Calculated properties

When FeNi3Pt4 (I4/mmm) is calculated with r²SCAN, the lightness in the CIE L*a*b* color space is 85, the CIELAB a* is 0.00, the CIELAB b* is -1 and the C* (CIELAB color) is 1.

When beta-protactinium trihydride is calculated with r²SCAN, the average Pa Bader charge is 1.85 e and the average H Bader charge is -0.62 e.